When the isolated neutral Sr–Tl diatomic system (lowest electronic state found, relative to the separate atoms) is calculated with scalar-relativistic Hartree-Fock (remark: not checked against measurements; lacks spin-orbit coupling, which matters here), the interatomic potential at 1.8 Å is 15.74 eV, the interatomic potential at 2 Å is 8.387 eV, the interatomic potential at 2.2 Å is 4.414 eV, the interatomic potential at 2.4 Å is 2.244 eV, the interatomic potential at 2.6 Å is 1.090 eV and the interatomic potential at 2.8 Å is 0.524 eV.
We ran LAK on r²SCAN geometries on an H atom (of a hydroxyl; nearest O at 0.971 and 2.24 Å; its O has Ga at 1.90 Å (which has 4 O), Ga at 1.97 Å (5 O)) at interstitial H (charge +1; as a hydroxyl; nearest metals Ga at 2.4 Å, Ga at 2.4 Å, Zn at 2.4 Å, Ga at 2.7 Å and Zn at 2.8 Å) in amorphous oxide with a metal composition of In:Ga:Zn = 1:2:1 (remark: such values missed their lab check, which had only other elements; a learned potential made the glass) and found that its ²H quadrupole coupling constant C_Q is 0.278 MHz and its EFG asymmetry parameter η is 0.06.
When CH3NH2* on Ni/Si-terminated NiSi(111) is calculated with detailed balance with unit sticking on r²SCAN+rVV10//rev-vdW-DF2 (remark: the same calculation in rev-vdW-DF2 missed its lab check on binding energies), the log10 of the desorption rate constant in s⁻¹ at 200 °C is -0.3, the log10 of the desorption rate constant in s⁻¹ at 300 °C is 2.6 and the log10 of the desorption rate constant in s⁻¹ at 400 °C is 4.6.
When Co(CH2CHCH2)(CO)3 adsorbed on Co(0001) is calculated with r²SCAN+rVV10//rev-vdW-DF2 (remark: the same calculation in rev-vdW-DF2 missed its lab check; its magnetic state may differ from rev-vdW-DF2's), the adsorbate binding energy (negative = attractive) is -2.78 eV and the formation energy ΔEf with respect to solid cobalt and gaseous CH4, H2O and H2 is 7.65 eV.
When the reaction Mo(Cp)* + H* → Mo* + CpH* on Si-terminated Mo3Si(110) is calculated with r²SCAN+rVV10//rev-vdW-DF2 (remark: the same calculation in rev-vdW-DF2 missed its lab check; a lower minimum lies just before the saddle; only an estimate, as no saddle converged), the ΔE‡ from the separately adsorbed reactants is 2.96 eV.
We ran HSE06-D3(BJ)//r²SCAN+rVV10 on an inhibitor layer of methoxytrimethylsilane (bound by SiMe3(OMe) + H* → SiC3H9* + CH4O) on a-HfO2 slab with 6.7 surface OH per nm² (1.19 nm² cell) (remark: r2SCAN+rVV10 missed its lab check on layers' densities and losses; one patch of a glass that a learned potential made) and found that its saturation coverage, until sites run out or further molecules gain over 0.5 eV less than the first is 2.5 molecules per nm².
We ran ωB97M-V//ωB97X-D3(BJ) on gaseous W(C6H6)(CO) (name: (benzene)(carbonyl)tungsten) (remark: not checked against measurements) and found that its IP_ad is 6.33 eV.
When the reaction SiCl2OH* → SiClOH* + Cl* on Si-terminated hexagonal MoSi2(10-11) is calculated with rev-vdW-DF2 (remark: not checked against measurements), the reaction energy E_rxn, non-interacting separate adsorbates is -0.38 eV.
When the reaction Mo(PhEt)2* → Mo(cyclo[C(CHCH3)CHCHCHCHCH])(PhEt)* + H* on Mo(110) precovered with 9.1 NH per nm² (1.75 nm² cell, PhEt: ethylbenzene) is calculated with rev-vdW-DF2 (remark: the layer rearranges into a higher form than its reference, and a lower one may exist), the breaking C-H bond distance at the TS is 1.48 Å, the rigid-slab imaginary frequency at the first-order saddle point, given as a positive number is 838 cm-1, the Bader charge on the adsorbate in the transition state (net) is -1.00 e and the ZPVE correction to the forward barrier height is -0.29 eV.
When K [Fm-3m] (r2SCAN structure) is calculated with LAK, the ρλ at constant λ is 23.0 ×10⁻¹⁶ Ω m².
We ran r²SCAN+rVV10 on tetraisopropoxohafnium adsorbed on bare Cu(111) (1.48 nm² cell) and found that its E_ads of the molecule (negative = bound) is -1.99 eV.
When a Ga atom (bonded to 4 O at 1.81 to 1.87 Å) in amorphous InGaZnO4 of low density (4.75 g/cm³) (defect-free, quenched sample 2) is calculated with r²SCAN with semicore states (remark: such values missed their lab check; a learned potential made the glass), the ⁷¹Ga NMR quadrupolar coupling parameter C_Q is 16.7 MHz.
When one B atom captured by the Si monovacancy in WSi2 (tungsten disilicide) [I4/mmm] (B next to 5 Si and 5 W) is calculated with DFT-r2SCAN (remark: rough, from a coarse k-mesh), the defect relaxation volume is -4.9 Å3.
When Pca2₁ HfO2 with 3.12% Sr on cation sites, compensated by vacancies on 1.56% of O sites ((001) film at +2% biaxial strain, one quasi-random Hf31SrO63 cell, single domain, axis 1 the long one and 3 along the polarization as counted from fluorite) is calculated with DFT-r2SCAN (remark: not checked against measurements), the effective d33 of a film clamped by its substrate, along the film normal is -6.55 pm/V.
We ran HSE06 on r²SCAN geometries on an In atom (neighbours O at 2.06, 2.15, 2.18, 2.23 and 2.26 Å; nearest metal Zn at 3.03 Å; 2.23 Å from the defect) at an O vacancy (charge +1; the missing O was bonded to 2 In and 1 Zn; nearest metals In at 2.0 Å, Zn at 2.1 Å, In at 2.2 Å, In at 3.1 Å and In at 3.3 Å) in amorphous InZnO_x (In/Zn = 1/1) (remark: not checked against measurements; a learned potential made the glass; it may ionize in a larger cell; this method's Ga and In couplings were 30 to 70% too small in two measured radicals; the isotropic part lacks core polarization; this form is never the stable one in HSE06) and found that its ¹¹⁵In hyperfine tensor average (Axx + Ayy + Azz)/3 is 203 MHz, its ¹¹⁵In hyperfine coupling tensor principal component (smallest in magnitude) is 191 MHz, its principal ¹¹⁵In hyperfine coupling constant of intermediate magnitude is 193 MHz and its largest-magnitude eigenvalue of the In-115 hyperfine matrix is 224 MHz.
We ran PBEsol on rescaled r²SCAN geometries on one I atom captured by the Sc monovacancy in Al3Sc (scandium trialuminide) [Pm-3m] (remark: not checked against measurements; the small cell strains the interstitial, raising its energy) and found that its log10 of the vacancy concentration per host atom required to trap 50% of the I at 100 °C is -39.4, its log10 of the vacancy concentration per host atom required to trap 50% of the I at 400 °C is -22.3 and its log10 of the vacancy concentration per host atom required to trap 50% of the I at 800 °C is -14.4.